Simulation summary

Ca3PbSe4 (Pm-3m) by GGA-PBEsol -> electron effective mass m* 0.14 mₑ
Ga2AlN3 (P3m1), +1% biaxial strain in the (0001) plane by GGA-PBEsol -> electron effective mass m* 0.19 mₑ
zinc-blende AlP (F4̄3m, no. 216), ε_biax = -0.5% in the (001) plane by r²SCAN -> electron effective mass m* 0.32 mₑ
rutile SnO₂ by PBE+SOC -> electron effective mass m* 0.18 mₑ [experiment: electron mass 0.3 m_e (density-of-states)]
greenockite (CdS), under 1.5 GPa pressure by LDA -> electron effective mass m* 0.12 mₑ [experiment: CdS (wurtzite, P63mc) at ambient pressure: electron mass 0.204 m_e (300 K)]
rhombohedral MgSnO₃ (R3̄, no. 148), cell parameters taken from MgTiO₃ by GGA-PBEsol -> electron effective mass m* 0.33 mₑ
α-quartz SiO₂ (P3₂21, no. 154) by PW91 -> electron effective mass m* 0.76 mₑ [experiment: SiO2 (amorphous): electron mass 0.5 m_e (film, tunnelling effective mass, thermally grown thin oxide, Fowler-Nordheim tunnelling)]
cubic HfOS (P2₁3, no. 198) by LDA -> electron effective mass m* 0.85 mₑ
calcite-type ScBO₃, under 4.5 GPa pressure by r²SCAN -> electron effective mass m* 1.42 mₑ
rhombohedral ScInN₂ (R3̄m, no. 166), +1.8% shear deformation between [0001] and [11̄00] by GGA-PBEsol -> electron effective mass m* 0.70 mₑ
BaFCl (P4/nmm), on the lattice of SrFCl by AM05 -> electron effective mass m* 0.49 mₑ
InP by rSCAN -> electron effective mass m* 0.07 mₑ [experiment: electron mass 0.077 m_e (zincblende, 300 K)]